* AgIO<sub>3</sub> (space group No. 173): MACE-MPA-0 (machine-learned potential) lowest optical phonon frequency at Γ (imaginary shown as negative) 30.36 cm^-1
* GeSi13 (space group R3): PET-OMAD-S (machine-learned potential) lowest optical phonon frequency at Γ (imaginary shown as negative) 124.7 cm^-1
* Si<sub>3</sub>Ge (space group No. 115): MACE-MPA-0 (machine-learned potential) lowest optical phonon frequency at Γ (imaginary shown as negative) 135.4 cm^-1
* VOCl (space group No. 59), +2.25% biaxial strain in the (001) plane, other dimensions held: r2SCAN+D3(BJ) lowest optical phonon frequency at Γ (imaginary shown as negative) -396.4 cm^-1
* ZrCa<sub>6</sub>O<sub>8</sub> (space group No. 225): DFT (PBEsol) lowest optical phonon frequency at Γ (imaginary shown as negative) 117.5 cm^-1, average electronic part of the relative permittivity 3.711
* CuSe (space group No. 186): DFT (PBEsol) lowest optical phonon frequency at Γ (imaginary shown as negative) 58.49 cm^-1
* cubic LuH<sub>2</sub>, +0.75% biaxial strain in the (110) plane: DFT (r2SCAN) lowest optical phonon frequency at Γ (imaginary shown as negative) 949.5 cm^-1
* γ-GaSe (space group No. 160), +2.4% biaxial strain in the (0001) plane: rev-vdW-DF2 lowest optical phonon frequency at Γ (imaginary shown as negative) 58.25 cm^-1